| Compound | Symmetry | Case | Theory | Remark | Result |
|---|---|---|---|---|---|
| 3R-MoS2 | - | In-on-Mo substitution (In_Mo) | HSE06 | a charge may not be stable; not checked against measurements | (2-/3-) defect level above the top of the valence band 1.26 eV; (2-/3-) defect level below the bottom of the conduction band 0.08 eV |
| an isolated pair of neutral Y and Tl atoms | - | lowest electronic state found, spin-unrestricted | scalar-relativistic CCSD(T) | unlike r2SCAN's | net number of unpaired electrons at 0.7 Å 0.00; net number of unpaired electrons at 1.2 Å 0.00; net number of unpaired electrons at 1.3 Å 0.00; net number of unpaired electrons at 1.4 Å 0.00 |
| aq. reaction producing SiH3(NH2) + Si(OH)2(NHSiH3)2 from H2O + Si(OH)(NHSiH3)3 | - | 1 M undissociated species in pure water, implicit solvent only | LC-ωPBE-D3(BJ)/SMD//B3LYP-D4 | checked against only a few measurements | reaction free energy at 25 °C -28.9 kJ mol⁻¹ |
| amorphous oxide with a metal composition of In:Ga:Zn = 1:4:1 | - | nearest metal to an H on metal at an O vacancy holding one H (charge -1; with two electrons trapped on metals) | HSE06 ΔSCF on r²SCAN geometries | not checked against measurements; a learned potential made the glass; some sites may ionize in a larger cell; some sites include a lasting rearrangement of the glass; most sites are probably less stable than at charge +1 | Ga 2p binding energy shift scatter (1σ, 6 sites where the selected atom is Ga) 0.33 eV |
| α-cristobalite SiO2 (101) with silanol number αOH = 4.9 nm⁻² (single silanols) | - | C atom (in C9H23HfN2O; bonded to 3 H and N; 3.0 Å above the adsorbate-free surface's top heavy atom) of the adsorbed product of the step O-Hf(NEtMe)3* + iPrOH → O-Hf(NEtMe)2(OiPr)* + HNEtMe (earlier: Hf(NEtMe)4 binds at O-H and loses NEtMe as HNEtMe), adsorbed at a surface density of 0.61 × 10¹⁴ per cm² | HSE06 ΔSCF on r²SCAN+rVV10 geometries | its lab check passed, but had no case like this; the product may have lower forms | C 1s core-electron binding energy (CEBE) from the adsorbate-free substrate's vacuum level on a scale anchored to one measured line 291.03 eV |
| NiAl | No. 221 | [010]-oriented step edge on the aluminum-terminated (100) face, unreconstructed single-layer step, vicinal (401) surface, terrace width 11.4 Å, most stable edge termination in PBEsol at mid-range chemical potentials, lowest-coordinated atom 8-fold Al, deficit of 0.5 Al atoms per period relative to bulk plus terraces | PBEsol | - | reduction in step energy per period due to relaxation 101 meV; excess broken bonds over the flat terrace per repeat unit of the step edge (bond length ≤ 2.98 Å) 2; period along the step edge 2.86 Å; step height h 2.86 Å |
| clean W(110) | - | reaction BuCN → C5H8N* + H* (by C-H scission; BuCN = pentanenitrile), 1.13 nm² supercell, gas pressure 10 Pa | transition-state theory on r²SCAN+rVV10 | this method missed its lab check on sticking probabilities | kB T² d ln k/dT for the reaction from the adsorbed state at 250 °C 0.62 eV; log10(A / s⁻¹) for the reaction from the adsorbed state at 250 °C 12.4; log k (base 10, k in s⁻¹) for the surface reaction from the adsorbed state at 250 °C 6.4; decadic logarithm of the reverse reaction rate constant, k in s⁻¹, at 250 °C 2.7; base-10 logarithm of the reactive sticking coefficient, 250 °C 0.0 |
| amorphous TiO2 with 4.1 OH per nm² | - | reaction Ru(tmm)(CO)3 → Ru(tmm)(CO)2* + CO (Ru(tmm)(CO)3 = tricarbonyl(trimethylenemethane)ruthenium) at a full inhibitor layer of acetylacetone (enol) (bound by Hacac + OH* → C5H7O2* + H2O; 2.0 per nm²), 1.46 nm² cell | optB88-vdW//r²SCAN+rVV10 | not checked against measurements; one patch of a glass that a learned potential made | ΔE, separated reactants → adsorbed products 0.19 eV; energy of the separated products relative to the separated reactants 0.48 eV |
| interstitial H near the Si(001)/Si4O5N2 interface | - | 2.5 Å into the Si from interface 2, bonded to 2 Si at charge +1, bonded to 1 Si at charge -1 | r²SCAN | one site in one model; a metastable level in HSE06; its depth differs with its charge; the same calculation in HSE06 missed its lab check | (+1/0) charge transition level above the Si VBM 0.48 eV; (0/-1) charge transition level above the Si VBM 0.40 eV |
| a-Zr2Al2O7 | - | reaction Al-O + HF → Al-F + H-O of one molecule with one Al-O bond, for cleavage of one 1.76 Å bond chosen for its low final-state energy, with attack on Al bound to 4 O and the leaving O bridging 3 Al at 116° and 141° to the cleaved bond | r²SCAN+rVV10 | this method missed its lab check on reaction energies; a learned potential made the glass; other bonds change too; the search is unsure in glasses with a metal; the molecule splits at another bond first; the attacked bond doesn't fully break | reaction free energy (25 °C, 1 bar of each gas) -0.78 eV; reaction free energy (400 °C, 1 bar of each gas) -0.18 eV; reaction free energy (900 °C, 1 bar of each gas) 0.61 eV |
| the gas-phase dissociative ionization e⁻ + CdCl → Cd⁺ + Cl + 2 e⁻ | - | - | r²SCAN-D4//ωB97X-D3(BJ) | not checked against measurements | reaction threshold energy from thermochemistry at 0 K 10.98 eV |
| amorphous Al2O3 with 7.2 OH per 100 Å² of surface | - | reaction O-H* + MoCl5 → O-MoCl4* + HCl at a full inhibitor layer of acetylacetone (enol) (bound by Hacac + OH* → C5H7O2* + H2O; 3.6 per nm²), 1.11 nm² supercell, gas pressure 10 Pa | transition-state theory on r²SCAN+rVV10 | not checked against measurements; a surface atom is drawn up, over an unknown barrier; an unconfirmed saddle; one patch of a glass that a learned potential made; the adsorbed precursor is ionized, so this holds only at about one per cell; the slab has a lower form; with estimated vibrations | kB T² d ln k/dT for the reaction from the adsorbed state at 400 °C 1.93 eV; log10(A / s⁻¹) for the reaction from the adsorbed state at 400 °C 10.3; log k (base 10, k in s⁻¹) for the surface reaction from the adsorbed state at 400 °C -4.1 |
| wurtzite GaN | - | As-on-N substitution (As_N), charge +1, spin 1/2, about C1 symmetry, nucleus: Ga with 4 N at 1.96 to 1.97 Å, 3.27 Å from the atom with the most spin | r²SCAN on HSE06 geometries | the isotropic part lacks core polarization; in a test radical the isotropic part was over 25% off the all-electron value | isotropic hyperfine parameter a(⁶⁹Ga) -18.2 MHz; ⁶⁹Ga anisotropic hyperfine parameter b (A∥ = a + 2b) 1.24 MHz |
| gaseous SiCl(CH3)3 | - | 10 Pa in N2 carrier gas at 100 Pa | unimolecular rate theory on r²SCAN-D4//PBE0-D3(BJ) | the same calculation in ωB97M-V missed its lab check on main-group rates; faster routes may be missing | log10(k_tot/s⁻¹) for one-step unimolecular decomposition at 100 °C -28.0; log10(k_tot/s⁻¹) for one-step unimolecular decomposition at 200 °C -18.4; log10(k_tot/s⁻¹) for one-step unimolecular decomposition at 300 °C -12.8; log10(k_tot/s⁻¹) for one-step unimolecular decomposition at 400 °C -8.5; temperature at which the total single-step unimolecular decomposition rate constant reaches 0.01 s⁻¹ 620 °C |
| the gas-phase reaction [ZnMe(OAc)]2 → 2 ZnMe(OAc) | - | - | a collision-limit estimate on r²SCAN-D4//PBE0-D3(BJ) | not checked against measurements | log10 of the upper limit to the high-pressure-limit rate constant (s⁻¹) at 200 °C 8.5; log10 of the upper limit to the high-pressure-limit rate constant (s⁻¹) at 300 °C 10.3; log10 of the upper limit to the high-pressure-limit rate constant (s⁻¹) at 400 °C 11.6 |
| O-transfer step from adsorbed CH2CO to the Ru(10-11) surface, CH2CO* → CH2C* + O* | - | - | r²SCAN+rVV10//rev-vdW-DF2 | not checked against measurements | ΔE of reaction with adsorbates at infinite separation -0.91 eV |
| La2O3(0001) (hexagonal, bare surface) | - | reaction La(acac)2* + Hacac(g) → La(acac)3* + H* (on O) at a top La atom (originally bonded to 6 O), surface area of 1.20 nm² per cell | rev-vdW-DF2//r²SCAN+rVV10 | not checked against measurements; a state may be metastable; crowded by its periodic images | ΔE_rxn for the ligand-uptake step -1.87 eV |
| gaseous IrCp(OH2) | - | name: aqua(cyclopentadienyl)iridium | ωB97M-V without VV10//ωB97X-D3(BJ) | not checked against measurements; a ground state's spin is unsure | orientationally averaged static electronic polarizability 15.6 Å^3 |
| the reaction MoO2Cl2* + B* → MoO2Cl* + BCl* on Mo(111) | - | - | rev-vdW-DF2 | this method missed its lab check; the barrier may be too low, as DFT didn't follow the whole path | activation barrier with respect to the separately adsorbed reactants 0.82 eV |
| P42/nmc-phase Hf0.5Zr0.5O2 with 6.25% La and 6.25% Sc cation substitution, compensated by vacancies on 3.12% of the O sites | - | fully relaxed Hf14Zr14La2Sc2O62 supercell, one special quasi-random structure | r²SCAN+rVV10 | the tetragonal cell is distorted, and is tetragonal only on average | Born effective charge Z* of La (average) 4.22 e; Born effective charge Z* of Hf (average) 5.20 e; Born effective charge Z* of Zr (average) 5.38 e; Born effective charge Z* of Sc (average) 3.96 e; Born effective charge Z* of O (average) -2.65 e |
| reaction IrH(PF3)4* + H* → Ir(PF3)4* + H2* on the Ir(111) surface | - | - | optB88-vdW//rev-vdW-DF2 | this method puts whole depositions too far uphill | ΔE of reaction with adsorbates at infinite separation 0.06 eV |
| a-Si3N4 slab terminated by NH2 (4.3 nm⁻²) and NH (4.3 nm⁻²) | - | reaction [CHO2]* + MoCl5 → Cl* + [CHO2]MoCl4 at a full inhibitor layer of HCOOH (bound by HCOOH + NH2* → CHO2* + NH3; 4.3 per nm²), A = 1.16 nm² per cell | rev-vdW-DF2//r²SCAN+rVV10 | not checked against measurements; its edge-sharing tetrahedra may be unusually reactive; one patch of a glass that a learned potential made; the slab has a lower form | apparent activation energy relative to the separated reactants 1.21 eV; activation energy from the adsorbed state 2.13 eV; ΔE, separated reactants → adsorbed products -0.56 eV; energy of the separated products relative to the separated reactants 0.35 eV |
| hydroxylated m-ZrO2(-111) slab carrying 4.5 bridging OH per nm² | - | tetrakis(dimethylamido)hafnium adsorbed on a full inhibitor layer of ethanol (bound by EtOH + OH* → C2H5O* + H2O; 4.5 per nm²), less one molecule per cell,, A = 1.33 nm² per cell | transition-state theory on r²SCAN+rVV10 | not checked against measurements; with estimated vibrations | Ea(molecular desorption, 250 °C) in the Arrhenius rate law 1.12 eV; log10 of the pre-exponential for desorption of the adsorbed molecule without reaction, in s⁻¹, at 250 °C 22.7; log10 of the molecular desorption rate constant in s⁻¹ at 150 °C 9.4; log10 of the molecular desorption rate constant in s⁻¹ at 250 °C 11.9 |
| HF-modified wurtzite ZnO(10-10) (4.5 molecules/nm² adsorbed on the clean surface) | - | surface area of 1.34 nm² per cell | r²SCAN+rVV10 | a rebuilt layer, which a real surface needn't reach | mean Bader charge on the unmodified surface, lifted O bonded to 2 added H -1.24 e; mean net Bader charge after modification, lifted surface O atoms bonded to 2 added H atoms -1.24 e |
| the gas-phase dissociative ionization e⁻ + SiMe3(CH2Ph) → SiMe2(CH2Ph)⁺ (rearranged) + CH3 + 2 e⁻ | - | - | r²SCAN-D4//ωB97X-D3(BJ) | not checked against measurements | reaction threshold energy from thermochemistry at 0 K 9.47 eV |
| Si-Si scission by HF(aq) (Si model cluster: Si(SiH3)2(OH)-SiH3) | - | with 4 extra explicit water molecules and 1 M etchant, via an associative route other than the lowest route identified | ωB97M-V/C-PCM//B3LYP-D4 | this method missed its lab check | Gibbs energy of activation at 25 °C taken as the largest increase from the reactants or any preceding minimum 106.3 kJ mol⁻¹ |
| near-interfacial V_O defect containing 2 added H atoms, a-HfO2 on a-In3GaZn2O8 | - | 0.5 Å deep in a-In3GaZn2O8, measured from interface 1 | r²SCAN | one site in one model; the passivant doesn't stay bonded at the defect; this method missed its lab check | bond length O-H (q = +4) 0.974 Å; ωe of the O-H stretch, charge state +4 3595 cm^-1; anharmonic oxygen-hydrogen stretching wavenumber, charge +4 3402 cm^-1; harmonic O-D stretch wavenumber at charge state +4 2617 cm^-1; anharmonic ν(O-D), q = +4 2514 cm^-1 |
| clean Si(001)-2×1 | - | reaction Si2H6(g) → SiH3* + SiH3* (dissociative adsorption; the two halves go to the two atoms of one dimer) at whichever two nearby dimer atoms give the lowest path (bare Si and bare Si), 2.36 nm² cell | transition-state theory on HSE06-D3(BJ)//r²SCAN+rVV10 | r2SCAN+rVV10 missed its lab check on barriers; a lower path may exist | log10(rate/s⁻¹) per free site from the gas at 1 Torr, 400 °C 2.3; log10(rate/s⁻¹) per free site from the gas at 1 Torr, 600 °C 2.3; log10(rate/s⁻¹) per free site from the gas at 1 Torr, 800 °C 2.3; log10(rate/s⁻¹) per free site from the gas at 1 Torr, 1000 °C 2.4; base-10 logarithm of the rate constant (s⁻¹) at 400 °C, with the adsorbed state as the initial state 7.1; base-10 logarithm of the rate constant (s⁻¹) at 600 °C, with the adsorbed state as the initial state 8.3 |
| wurtzite AlN with Sc on 41.7% of the cation sites | - | (0001) film at +1% biaxial strain, one quasi-random Al28Sc20N48 cell, lowest unconstrained path found for polarization reversal in 48 formula units | r²SCAN | not checked against measurements | polarization reversal barrier 46.2 meV per formula unit |
| isolated neutral Mg–Cs atom pair | - | zero of energy at infinitely separated atoms, lowest electronic state obtained | scalar-relativistic PBE0 | not checked against measurements | interaction potential at an internuclear distance of 0.5 Å 1241.0 eV; interaction potential at an internuclear distance of 0.6 Å 740.6 eV; interaction potential at an internuclear distance of 0.7 Å 457.3 eV; interaction potential at an internuclear distance of 0.8 Å 285.5 eV; interaction potential at an internuclear distance of 0.9 Å 184.8 eV; interaction potential at an internuclear distance of 1 Å 125.2 eV |
| gas-phase dissociative ionization e⁻ + GaH2(NMe2) → GaH(NMe2)⁺ + H + 2 e⁻ | - | - | r²SCAN-D4//ωB97X-D3(BJ) | not checked against measurements | reaction threshold energy from thermochemistry at 0 K 10.05 eV |
| initially bare rutile SnO2(110), after replacing 7.0 O per nm² by 2 Cl each | - | 1.29 nm² cell | r²SCAN+rVV10 | a rebuilt layer, which a real surface needn't reach; from a provisional projection; sensitive to the slab's thickness | initial-state average ICOHP of the back bonds to O left unbroken, for surface Sn that gains 2 added Cl neighbors -4.45 eV; mean ICOHP of remaining tin–oxygen back bonds after the modification at surface Sn attached to 2 added Cl -4.78 eV |